At the Boltzmann equation in r2SCAN level, α-GaN shows a share of the lattice thermal conductivity that is tunnelling between modes at 300 K by the Boltzmann equation in r2SCAN of 0.02 %, a ratio of the best direction's lattice thermal conductivity to the worst's at 300 K by the Boltzmann equation in r2SCAN of 1.01, a lattice thermal conductivity in r2SCAN at 300 K in the worst direction of 229.8 W/(m K), a mean width of the phonons, as a share of their frequency, at 300 K by the Boltzmann equation in r2SCAN of 0.17 % and a mean lattice thermal conductivity at 300 K by the Boltzmann equation in r2SCAN of 230.70 W/(m K). When it is measured, the thermal conductivity is 1.95 W/(cm K). At the Boltzmann equation in r2SCAN level, InZn2CuSe4 [I-42m] shows a share of the lattice thermal conductivity that is tunnelling between modes at 300 K by the Boltzmann equation in r2SCAN of 1.74 %, a ratio of the best direction's lattice thermal conductivity to the worst's at 300 K by the Boltzmann equation in r2SCAN of 1.00, a lattice thermal conductivity in its worst direction at 300 K by the Boltzmann equation in r2SCAN of 8.26 W/(m K), a mean width of the phonons, as a share of their frequency, at 300 K by the Boltzmann equation in r2SCAN of 1.82 %, a mean lattice thermal conductivity at 300 K by the Boltzmann equation in r2SCAN of 8.27 W/(m K) and a mean lattice thermal conductivity in r2SCAN at 300 K in grains of 20 nm of 1.98 W/(m K).